Relaxed structures from a DFT study of these cases:
- Sn on Ga's site with added H near the interface of amorphous Al2O3 on β-Ga2O3(-201)
- Sn on Ga's site near the interface of amorphous Al2O3 on β-Ga2O3(-201)

They can include metastable forms and reference structures, such as a clean host or a free molecule. Learned potentials proposed many of the starting structures, and made any amorphous part.

A periodic cell (Al48Ga59HO162Sn, charge +1, net moment 1 μB), relaxed in r2SCAN:
271
Lattice="10.5862 0 0 0.3246 10.5813 0 0 0 25.3893" pbc="T T T"
Al 0.468 9.937 0.005
Ga 5.978 8.673 0.108
Ga 3.687 6.653 0.191
Ga 9.888 2.255 0.32
Ga 7.837 0.135 0.391
Ga 1.69 4.24 0.404
O 3.376 4.855 0.812
O 5.452 6.937 0.777
O 7.603 9.079 1.037
O 0.987 2.683 1.077
O 6.206 4.009 1.142
O 0.399 5.517 1.054
O 8.388 6.129 1.135
O 4.775 9.941 1.086
O 9.597 0.47 1.164
O 3.888 1.904 1.219
O 6.662 1.417 1.251
O 2.619 7.692 1.257
O 10.492 8.495 1.287
O 1.858 10.431 1.292
O 8.809 3.378 1.38
Ga 6.457 5.874 1.999
Ga 4.349 3.752 2.051
Ga 3.224 9.267 2.133
Ga 2.086 1.595 2.197
Ga 1.042 7.191 2.2
Ga 8.696 8.018 2.16
Ga 5.093 0.769 2.377
Ga 9.372 4.944 2.438
Ga 7.282 2.88 2.45
Ga 10.848 10.114 2.603
O 4.945 5.293 3.118
O 7.134 7.345 3.147
O 2.777 3.196 3.16
O 9.898 6.711 3.229
O 3.336 0.369 3.266
O 5.521 2.501 3.307
O 7.663 4.627 3.33
O 2.075 6.055 3.4
O 4.293 8.186 3.414
O 1.5 8.836 3.379
O 9.275 9.432 3.447
O 0.641 1.072 3.475
O 10.497 3.927 3.548
O 6.448 10.258 3.535
O 8.328 1.758 3.597
Ga 3.796 6.489 3.934
Ga 1.638 4.377 3.961
Ga 6.001 8.519 4.001
Ga 7.809 0.084 4.141
Ga 10.015 2.253 4.133
Ga 3.232 0.452 5.101
Ga 5.452 2.611 5.143
Ga 9.744 6.899 5.087
Ga 7.56 4.776 5.167
Ga 1.379 8.96 5.208
O 9.257 5.225 5.706
O 0.837 7.293 5.719
O 4.862 0.993 5.781
O 7.108 3.088 5.754
O 3.065 9.405 5.755
O 2.044 1.614 5.933
O 4.33 3.861 5.903
O 1.472 4.519 5.86
O 6.435 5.978 5.935
O 3.67 6.59 5.864
O 8.608 8.06 5.936
O 5.866 8.71 5.897
O 7.692 0.258 5.99
O 9.892 2.39 5.995
O 10.783 10.147 5.974
Sn 2.695 3.244 6.912
Ga 4.918 5.421 6.944
Ga 1.887 6.288 6.924
Ga 4.113 8.334 6.928
Ga 0.465 1.073 6.992
Ga 8.124 2.017 6.999
Ga 10.234 4.169 6.958
Ga 7.08 7.493 6.96
Ga 9.232 9.567 6.986
Ga 6.276 10.459 6.955
O 9.325 0.767 8.008
O 6.571 1.419 8.007
O 0.903 2.895 7.997
O 8.746 3.56 8.035
O 3.119 5.04 7.983
O 0.368 5.647 7.991
O 5.295 7.118 7.979
O 2.544 7.766 7.979
O 7.472 9.222 7.994
O 4.743 9.867 7.984
O 1.563 0.059 8.235
O 5.901 4.303 8.227
O 8.103 6.417 8.216
O 10.281 8.512 8.221
O 3.718 2.2 8.4
Ga 3.27 0.403 8.831
Ga 7.589 4.765 8.821
Ga 9.794 6.838 8.808
Ga 1.385 8.951 8.788
Ga 5.512 2.617 8.857
H 3.004 2.929 9.527
Ga 0.656 3.067 9.844
Ga 2.97 5.287 9.841
Ga 9.175 0.913 9.869
Ga 5.178 7.279 9.85
Ga 7.34 9.378 9.858
O 2.519 3.445 10.265
O 0.297 1.369 10.405
O 4.667 5.603 10.431
O 6.864 7.697 10.428
O 9.032 9.814 10.421
O 5.851 0.009 10.622
O 8.021 2.133 10.628
O 10.187 4.285 10.644
O 3.994 8.462 10.611
O 1.253 9.108 10.648
O 3.128 0.655 10.672
O 5.282 2.771 10.703
O 7.457 4.903 10.688
O 1.794 6.371 10.673
O 9.659 7.006 10.673
Ga 1.346 0.29 11.643
Ga 6.5 1.526 11.683
Ga 8.64 3.676 11.694
Ga 5.695 4.545 11.724
Ga 0.228 5.808 11.734
Ga 7.878 6.649 11.723
Ga 2.445 7.904 11.69
Ga 10.075 8.752 11.676
Ga 4.65 9.97 11.66
Ga 3.59 2.362 11.816
O 1.967 1.846 12.626
O 10.707 10.299 12.635
O 4.103 3.982 12.656
O 6.314 6.076 12.713
O 8.53 8.18 12.679
O 2.877 9.623 12.686
O 7.532 0.443 12.847
O 4.753 1.155 12.779
O 9.712 2.587 12.827
O 6.923 3.302 12.756
O 1.319 4.669 12.795
O 9.11 5.423 12.789
O 0.682 7.544 12.8
O 5.692 8.905 12.843
O 3.462 6.857 12.943
Ga 9.224 0.91 13.373
Ga 0.805 3.027 13.415
Ga 7.373 9.351 13.442
Ga 2.95 5.176 13.476
Ga 5.156 7.274 13.492
Al 2.788 9.733 14.462
Al 4.687 1.187 14.594
Al 6.886 3.387 14.561
Al 9.129 5.503 14.619
Al 0.56 7.646 14.625
O 6.312 1.763 15.016
O 4.45 10.13 14.955
O 1.295 0.264 15.14
O 8.547 3.877 15.08
O 0.191 5.967 15.105
O 9.088 0.989 15.2
O 0.741 2.938 15.232
O 5.659 4.537 15.212
O 2.164 8.236 15.175
O 2.873 5.05 15.272
O 8.002 6.686 15.32
O 5.322 7.371 15.331
O 7.262 9.495 15.272
O 3.527 2.309 15.361
O 9.981 8.761 15.404
Al 6.428 6.076 15.941
Al 1.851 1.724 16.025
Al 7.312 0.68 16.135
Al 4.062 3.899 16.108
Al 9.637 2.739 16.232
Al 5.556 9.049 16.186
Al 10.499 10.358 16.186
Al 8.456 8.299 16.442
Al 1.352 5.151 16.457
Al 2.34 8.308 16.991
O 5.631 0.141 17.052
O 0.114 1.385 17.126
O 7.976 2.262 17.073
O 10.469 4.181 17.192
O 8.723 10.203 17.245
O 1.492 6.779 17.339
O 6.744 8.079 17.345
O 3.948 9.048 17.273
O 2.646 4.165 17.431
O 6.934 5.239 17.4
O 1.039 9.468 17.449
O 2.606 1.039 17.551
O 5.093 3.509 17.664
O 9.307 7.185 17.702
Al 4.089 0.142 17.929
Al 6.973 3.399 18.105
Al 1.077 0.433 18.294
Al 8.214 5.931 18.37
Al 3.811 4.107 18.726
Al 0.321 7.407 18.691
Al 7.796 0.531 18.833
Al 10.214 4.092 18.927
O 8.462 4.243 18.997
Al 6.627 8.261 19.122
O 6.624 1.901 19.168
O 10.701 5.736 19.553
O 2.107 7.899 19.603
O 4.369 0.435 19.671
O 4.176 5.556 19.653
O 7.482 6.796 19.722
O 4.924 8.331 19.714
O 7.546 9.624 19.709
O 0.471 2.857 19.849
O 9.155 0.677 19.886
O 10.302 8.575 19.917
O 1.176 0.159 19.958
O 3.491 2.928 19.999
Al 3.607 7.167 20.11
Al 5.213 2.055 20.277
Al 1.943 3.056 20.813
Al 1.234 9.09 20.845
Al 4.412 9.702 20.796
Al 10.537 1.261 20.901
Al 9.062 9.592 20.863
O 5.82 3.712 20.956
Al 5.036 5.291 21.329
Al 0.332 5.812 21.3
Al 7.991 6.483 21.393
O 1.669 4.648 21.658
O 9.249 5.23 21.833
O 4.088 6.849 21.796
O 2.915 9.409 21.762
O 1.577 1.809 21.946
O 8.649 8.022 21.917
O 10.604 10.227 21.919
O 5.402 1.468 21.973
O 0.915 7.317 21.986
O 6.411 6.229 22.072
O 5.544 9.307 22.084
O 9.503 2.2 22.226
O 8.148 10.539 22.309
Al 6.165 0.06 22.736
Al 5.618 3.131 22.75
O 4.3 4.4 22.757
Al 5.487 7.63 22.818
Al 8.902 3.726 22.883
Al 9.263 0.64 23.201
Al 2.658 4.75 23.153
O 7.205 3.701 23.478
Al 3.11 9.397 23.549
Al 1.747 1.706 23.666
Al 0.985 7.363 23.72
Al 8.63 8.284 23.662
O 6.924 7.952 23.987
O 3.064 0.519 24.089
O 2.074 3.393 24.134
O 2.19 6.115 24.205
O 9.872 7.035 24.224
O 4.271 8.142 24.182
O 0.245 1.02 24.349
O 1.53 8.944 24.251
O 5.284 2.416 24.398
O 9.77 4.132 24.397
O 9.412 9.722 24.396
O 6.212 10.492 24.494
O 8.266 1.665 24.66
Al 4.499 0.97 25.12
Al 6.835 2.88 25.125
Al 9.586 5.65 25.271

A periodic cell (Al48Ga59HO162Sn, charge +2), relaxed in HSE06:
271
Lattice="10.5862 0 0 0.3246 10.5813 0 0 0 25.3893" pbc="T T T"
Al 0.468 9.946 0.002
Ga 5.978 8.682 0.1
Ga 3.679 6.664 0.185
Ga 9.884 2.266 0.323
Ga 7.843 0.142 0.399
Ga 1.684 4.251 0.39
O 3.365 4.865 0.819
O 5.445 6.947 0.776
O 7.599 9.089 1.039
O 0.988 2.696 1.08
O 6.206 4.009 1.147
O 0.392 5.524 1.061
O 8.386 6.134 1.148
O 4.771 9.944 1.103
O 9.601 0.476 1.168
O 3.888 1.908 1.227
O 6.659 1.417 1.267
O 2.622 7.69 1.279
O 10.488 8.501 1.303
O 1.855 10.436 1.307
O 8.821 3.378 1.411
Ga 4.344 3.759 2.043
Ga 6.451 5.885 1.99
Ga 3.223 9.275 2.129
Ga 2.081 1.603 2.195
Ga 1.036 7.196 2.199
Ga 8.691 8.028 2.159
Ga 5.091 0.776 2.374
Ga 7.278 2.887 2.447
Ga 9.368 4.949 2.439
Ga 10.847 10.118 2.6
O 4.938 5.302 3.115
O 7.125 7.356 3.147
O 2.776 3.202 3.167
O 9.891 6.716 3.239
O 3.332 0.381 3.278
O 5.518 2.51 3.318
O 7.66 4.632 3.339
O 2.067 6.062 3.418
O 4.285 8.195 3.434
O 1.49 8.845 3.389
O 9.268 9.447 3.449
O 0.634 1.082 3.481
O 8.317 1.772 3.618
O 10.493 3.94 3.568
O 6.441 10.269 3.55
Ga 3.789 6.496 3.923
Ga 1.634 4.38 3.953
Ga 5.996 8.529 3.994
Ga 7.804 0.094 4.138
Ga 10.008 2.263 4.127
Ga 3.235 0.452 5.106
Ga 5.452 2.606 5.147
Ga 9.747 6.897 5.089
Ga 7.564 4.773 5.168
Ga 1.379 8.958 5.21
O 9.256 5.227 5.711
O 0.837 7.293 5.722
O 4.863 0.991 5.782
O 7.101 3.092 5.764
O 3.061 9.41 5.761
O 4.327 3.833 5.947
O 1.491 4.507 5.864
O 3.673 6.577 5.867
O 5.868 8.704 5.9
O 7.694 0.256 5.995
O 2.068 1.619 5.97
O 9.903 2.392 5.999
O 6.441 5.964 5.956
O 8.616 8.053 5.951
O 10.793 10.142 5.994
Sn 2.686 3.252 6.931
Ga 4.919 5.419 6.949
Ga 1.888 6.288 6.918
Ga 4.114 8.334 6.925
Ga 0.465 1.074 6.994
Ga 8.123 2.015 6.999
Ga 10.229 4.169 6.956
Ga 7.08 7.491 6.961
Ga 9.232 9.566 6.988
Ga 6.277 10.457 6.955
O 9.325 0.776 8.01
O 6.56 1.426 7.998
O 0.913 2.906 8.001
O 8.74 3.565 8.024
O 3.108 5.03 7.989
O 0.362 5.651 7.974
O 5.286 7.117 7.981
O 2.539 7.769 7.967
O 7.468 9.224 7.995
O 4.736 9.876 7.975
O 1.564 0.057 8.236
O 5.902 4.301 8.233
O 8.105 6.413 8.218
O 10.285 8.509 8.22
O 3.711 2.205 8.391
Ga 3.267 0.407 8.826
Ga 7.588 4.765 8.819
Ga 9.794 6.839 8.803
Ga 1.385 8.95 8.785
Ga 5.506 2.619 8.854
H 3.002 2.93 9.527
Ga 9.18 0.905 9.875
Ga 0.663 3.059 9.853
Ga 2.977 5.277 9.852
Ga 5.185 7.272 9.856
Ga 7.348 9.37 9.864
O 2.516 3.446 10.249
O 0.304 1.362 10.385
O 4.673 5.594 10.413
O 6.872 7.687 10.413
O 9.041 9.804 10.405
O 8.028 2.123 10.628
O 10.195 4.275 10.639
O 4.004 8.451 10.615
O 1.267 9.1 10.639
O 6.185 10.579 10.625
O 3.141 0.647 10.661
O 5.284 2.755 10.694
O 7.463 4.89 10.68
O 1.804 6.362 10.671
O 9.672 6.996 10.664
Ga 1.352 0.285 11.64
Ga 6.508 1.516 11.688
Ga 8.644 3.669 11.696
Ga 5.701 4.539 11.725
Ga 0.232 5.804 11.737
Ga 7.882 6.644 11.724
Ga 2.45 7.899 11.696
Ga 10.079 8.747 11.676
Ga 4.658 9.961 11.664
Ga 3.604 2.348 11.828
O 1.963 1.853 12.593
O 4.096 3.986 12.626
O 10.704 10.305 12.608
O 6.923 3.297 12.75
O 6.309 6.078 12.688
O 8.526 8.182 12.656
O 2.88 9.621 12.68
O 7.543 0.432 12.839
O 4.758 1.148 12.781
O 9.721 2.575 12.813
O 1.322 4.663 12.789
O 9.113 5.421 12.778
O 0.685 7.543 12.795
O 5.703 8.895 12.836
O 3.47 6.847 12.938
Ga 9.229 0.905 13.376
Ga 0.807 3.022 13.413
Ga 7.378 9.347 13.448
Ga 2.95 5.171 13.476
Ga 5.161 7.271 13.495
Al 2.793 9.726 14.462
Al 4.695 1.174 14.609
Al 6.894 3.381 14.566
Al 9.136 5.501 14.618
Al 0.56 7.646 14.633
O 4.455 10.117 14.942
O 6.321 1.754 15.004
O 1.3 0.259 15.127
O 8.559 3.873 15.061
O 0.197 5.965 15.095
O 9.094 0.98 15.196
O 0.743 2.918 15.221
O 5.667 4.531 15.208
O 2.163 8.235 15.173
O 2.874 5.032 15.264
O 8.008 6.68 15.312
O 5.337 7.365 15.325
O 7.268 9.49 15.271
O 3.533 2.3 15.363
O 9.98 8.761 15.406
Al 6.439 6.069 15.937
Al 1.851 1.71 16.021
Al 7.316 0.682 16.14
Al 4.064 3.892 16.118
Al 9.645 2.738 16.228
Al 5.561 9.044 16.189
Al 10.498 10.357 16.19
Al 8.456 8.3 16.448
Al 1.365 5.154 16.465
O 5.622 0.142 17.033
O 7.976 2.276 17.048
Al 2.337 8.313 16.994
O 0.118 1.381 17.118
O 10.487 4.174 17.185
O 8.717 10.212 17.249
O 1.487 6.785 17.335
O 6.748 8.082 17.346
O 3.949 9.046 17.265
O 2.667 4.184 17.431
O 6.94 5.241 17.394
O 1.04 9.473 17.444
O 2.604 1.03 17.545
O 5.101 3.518 17.666
O 9.304 7.187 17.703
Al 4.088 0.136 17.924
Al 6.98 3.399 18.094
Al 1.078 0.433 18.291
Al 8.213 5.934 18.369
Al 3.823 4.115 18.734
Al 0.32 7.403 18.694
Al 7.791 0.52 18.847
Al 10.215 4.093 18.92
O 8.466 4.244 18.979
Al 6.628 8.255 19.125
O 6.628 1.901 19.156
O 10.693 5.736 19.552
O 2.11 7.901 19.599
O 4.371 0.435 19.664
O 4.177 5.561 19.665
O 7.481 6.79 19.723
O 4.925 8.333 19.715
O 7.546 9.616 19.715
O 0.463 2.857 19.848
O 9.143 0.671 19.903
O 10.308 8.575 19.917
O 1.165 0.164 19.954
O 3.488 2.929 19.995
Al 3.608 7.172 20.119
Al 5.217 2.057 20.273
Al 1.937 3.055 20.806
Al 1.236 9.094 20.834
Al 4.413 9.704 20.791
Al 10.53 1.262 20.904
Al 9.067 9.585 20.866
O 5.812 3.711 20.958
Al 5.032 5.293 21.334
Al 0.325 5.808 21.299
Al 7.989 6.479 21.395
O 1.664 4.647 21.653
O 9.244 5.224 21.838
O 4.089 6.853 21.802
O 2.913 9.41 21.755
O 1.566 1.814 21.942
O 8.654 8.014 21.911
O 10.603 10.225 21.922
O 5.415 1.467 21.968
O 0.915 7.307 21.989
O 6.409 6.232 22.074
O 5.529 9.315 22.091
O 9.495 2.196 22.239
O 8.147 10.513 22.335
Al 6.16 0.058 22.742
Al 5.612 3.13 22.744
O 4.294 4.401 22.758
Al 5.485 7.635 22.814
Al 8.894 3.724 22.891
Al 2.652 4.755 23.143
Al 9.265 0.635 23.201
O 7.196 3.694 23.479
Al 3.108 9.399 23.54
Al 8.626 8.306 23.648
Al 1.738 1.712 23.659
Al 0.979 7.366 23.716
O 6.922 7.968 23.98
O 3.052 0.523 24.09
O 2.061 3.401 24.128
O 2.184 6.114 24.211
O 9.866 7.049 24.228
O 4.266 8.143 24.186
O 1.533 8.943 24.257
O 0.241 1.028 24.356
O 5.274 2.417 24.397
O 9.748 4.139 24.414
O 9.416 9.729 24.407
O 6.194 10.496 24.5
O 8.259 1.673 24.68
Al 4.487 0.976 25.115
Al 6.824 2.878 25.117
Al 9.58 5.665 25.273

A periodic cell (Al48Ga59HO162Sn, charge +1, net moment 1 μB), relaxed in HSE06:
271
Lattice="10.5862 0 0 0.3246 10.5813 0 0 0 25.3893" pbc="T T T"
Al 0.468 9.942 0.002
Ga 5.977 8.682 0.098
Ga 3.68 6.66 0.189
Ga 9.882 2.259 0.323
Ga 7.841 0.142 0.393
Ga 1.684 4.245 0.397
O 3.37 4.86 0.801
O 5.448 6.944 0.76
O 0.397 5.521 1.047
O 7.604 9.084 1.022
O 0.987 2.685 1.063
O 6.204 4.01 1.138
O 8.39 6.132 1.137
O 4.772 9.947 1.085
O 9.598 0.473 1.157
O 6.66 1.422 1.245
O 3.888 1.906 1.217
O 2.618 7.695 1.262
O 10.49 8.501 1.291
O 1.854 10.434 1.296
O 8.81 3.381 1.386
Ga 4.344 3.759 2.041
Ga 6.449 5.884 1.988
Ga 3.223 9.274 2.128
Ga 2.079 1.601 2.194
Ga 1.038 7.2 2.201
Ga 8.691 8.027 2.157
Ga 5.087 0.777 2.372
Ga 7.277 2.889 2.445
Ga 9.364 4.95 2.437
Ga 10.845 10.117 2.599
O 2.768 3.208 3.142
O 4.935 5.306 3.098
O 7.122 7.357 3.13
O 9.892 6.717 3.23
O 3.331 0.377 3.264
O 5.517 2.507 3.304
O 7.658 4.632 3.33
O 2.071 6.059 3.399
O 4.29 8.191 3.413
O 1.49 8.844 3.381
O 9.264 9.447 3.434
O 0.629 1.083 3.464
O 10.494 3.933 3.545
O 6.445 10.264 3.528
O 8.321 1.766 3.597
Ga 3.79 6.495 3.929
Ga 1.633 4.382 3.957
Ga 5.995 8.528 3.995
Ga 7.802 0.094 4.139
Ga 10.007 2.262 4.13
Ga 3.233 0.452 5.101
Ga 5.45 2.609 5.142
Ga 9.748 6.894 5.09
Ga 7.562 4.771 5.168
Ga 1.381 8.958 5.21
O 7.107 3.085 5.75
O 9.257 5.222 5.702
O 0.84 7.292 5.715
O 3.067 9.404 5.748
O 4.867 0.988 5.769
O 2.052 1.612 5.946
O 4.331 3.851 5.918
O 1.478 4.515 5.857
O 6.443 5.969 5.947
O 3.675 6.587 5.861
O 8.616 8.053 5.945
O 5.871 8.706 5.893
O 7.694 0.253 5.989
O 9.893 2.388 5.994
O 10.789 10.14 5.985
Sn 2.69 3.247 6.916
Ga 4.918 5.42 6.944
Ga 1.887 6.288 6.924
Ga 4.113 8.335 6.926
Ga 0.465 1.073 6.992
Ga 8.122 2.016 7
Ga 10.231 4.168 6.96
Ga 7.081 7.492 6.959
Ga 9.233 9.565 6.986
Ga 6.276 10.458 6.955
O 9.323 0.77 8.009
O 6.564 1.424 7.999
O 0.9 2.9 7.997
O 8.737 3.565 8.026
O 3.113 5.042 7.985
O 0.36 5.653 7.982
O 5.291 7.12 7.98
O 2.538 7.773 7.969
O 7.47 9.223 7.995
O 4.737 9.873 7.974
O 1.562 0.059 8.24
O 5.9 4.303 8.235
O 8.102 6.417 8.223
O 10.28 8.512 8.227
O 3.715 2.2 8.401
Ga 3.268 0.407 8.829
Ga 7.586 4.766 8.822
Ga 9.792 6.84 8.809
Ga 1.383 8.952 8.789
Ga 5.506 2.618 8.857
H 3.003 2.928 9.53
Ga 0.661 3.06 9.846
Ga 2.975 5.279 9.845
Ga 9.182 0.904 9.872
Ga 5.184 7.269 9.852
Ga 7.347 9.369 9.861
O 2.52 3.441 10.26
O 0.301 1.364 10.403
O 4.671 5.595 10.43
O 6.868 7.69 10.427
O 9.037 9.807 10.42
O 8.031 2.119 10.642
O 4.005 8.446 10.627
O 1.262 9.098 10.65
O 6.186 10.575 10.637
O 3.137 0.642 10.674
O 5.289 2.758 10.706
O 10.197 4.271 10.659
O 7.465 4.893 10.691
O 1.806 6.357 10.691
O 9.668 6.997 10.675
Ga 1.351 0.283 11.644
Ga 6.507 1.516 11.687
Ga 8.644 3.667 11.698
Ga 5.7 4.538 11.727
Ga 0.232 5.801 11.741
Ga 7.882 6.643 11.727
Ga 2.451 7.896 11.698
Ga 10.079 8.746 11.68
Ga 4.656 9.959 11.664
Ga 3.6 2.35 11.824
O 1.967 1.845 12.615
O 4.1 3.98 12.647
O 10.706 10.3 12.626
O 6.313 6.073 12.707
O 8.527 8.18 12.671
O 2.878 9.617 12.691
O 4.756 1.15 12.788
O 9.714 2.58 12.835
O 6.926 3.299 12.761
O 1.317 4.665 12.811
O 9.113 5.422 12.793
O 0.681 7.542 12.807
O 7.535 0.438 12.857
O 5.695 8.9 12.853
O 3.465 6.85 12.957
Ga 9.227 0.904 13.376
Ga 0.807 3.019 13.416
Ga 7.375 9.348 13.446
Ga 2.952 5.168 13.478
Ga 5.16 7.269 13.496
Al 2.792 9.725 14.466
Al 4.692 1.179 14.605
Al 6.892 3.381 14.567
Al 9.136 5.498 14.623
Al 0.559 7.644 14.633
O 6.316 1.758 15.021
O 4.451 10.124 14.959
O 1.299 0.253 15.142
O 8.553 3.874 15.082
O 0.195 5.966 15.112
O 9.093 0.981 15.202
O 0.743 2.916 15.23
O 5.666 4.53 15.22
O 2.162 8.234 15.181
O 2.874 5.033 15.273
O 8.011 6.678 15.326
O 5.337 7.365 15.332
O 7.268 9.49 15.276
O 3.533 2.3 15.374
O 9.982 8.758 15.413
Al 6.438 6.068 15.94
Al 1.852 1.709 16.025
Al 7.319 0.676 16.138
Al 4.063 3.893 16.12
Al 9.646 2.733 16.231
Al 5.563 9.044 16.19
Al 10.5 10.355 16.19
Al 8.457 8.298 16.448
Al 1.365 5.153 16.465
O 5.629 0.134 17.049
Al 2.338 8.311 16.995
O 0.117 1.377 17.126
O 7.981 2.263 17.068
O 10.487 4.172 17.191
O 8.721 10.206 17.25
O 1.492 6.783 17.344
O 3.949 9.042 17.272
O 2.665 4.182 17.439
O 6.935 5.242 17.402
O 6.75 8.08 17.35
O 1.038 9.466 17.453
O 2.604 1.028 17.551
O 5.1 3.515 17.673
O 9.306 7.187 17.708
Al 4.089 0.133 17.924
Al 6.979 3.399 18.099
Al 1.077 0.429 18.293
Al 8.211 5.937 18.371
Al 3.822 4.116 18.737
Al 0.322 7.407 18.694
Al 7.794 0.529 18.837
Al 10.216 4.097 18.923
O 8.466 4.248 18.983
Al 6.631 8.262 19.125
O 6.627 1.904 19.164
O 10.696 5.739 19.554
O 2.112 7.903 19.604
O 4.369 0.438 19.665
O 4.177 5.563 19.664
O 7.481 6.796 19.724
O 4.927 8.336 19.713
O 7.55 9.623 19.711
O 9.148 0.676 19.894
O 0.464 2.862 19.851
O 10.309 8.578 19.917
O 1.169 0.165 19.957
O 3.487 2.933 20
Al 3.611 7.175 20.118
Al 5.215 2.06 20.273
Al 1.937 3.059 20.811
Al 1.236 9.095 20.837
Al 4.414 9.707 20.791
Al 10.532 1.264 20.903
Al 9.067 9.593 20.864
O 5.811 3.715 20.957
Al 5.033 5.295 21.335
Al 0.325 5.811 21.3
Al 7.989 6.484 21.395
O 1.665 4.651 21.654
O 9.243 5.228 21.833
O 4.093 6.856 21.798
O 2.916 9.413 21.755
O 1.567 1.816 21.944
O 8.654 8.019 21.911
O 10.603 10.228 21.917
O 5.413 1.47 21.965
O 0.913 7.312 21.986
O 6.41 6.234 22.073
O 5.539 9.316 22.081
O 9.496 2.199 22.23
O 8.149 10.525 22.321
Al 6.164 0.061 22.736
Al 5.612 3.131 22.746
O 4.294 4.403 22.755
Al 5.487 7.64 22.813
Al 8.894 3.725 22.888
Al 2.653 4.756 23.147
Al 9.264 0.639 23.202
O 7.197 3.694 23.476
Al 3.109 9.402 23.541
Al 1.739 1.713 23.662
Al 0.981 7.368 23.716
Al 8.629 8.3 23.651
O 6.923 7.968 23.974
O 3.056 0.525 24.084
O 2.062 3.402 24.126
O 2.191 6.122 24.199
O 9.868 7.045 24.221
O 4.27 8.15 24.175
O 1.532 8.946 24.248
O 0.241 1.024 24.347
O 5.277 2.415 24.392
O 9.754 4.142 24.398
O 9.417 9.726 24.396
O 6.199 10.495 24.489
O 8.264 1.668 24.663
Al 4.493 0.972 25.116
Al 6.827 2.874 25.122
Al 9.584 5.66 25.27
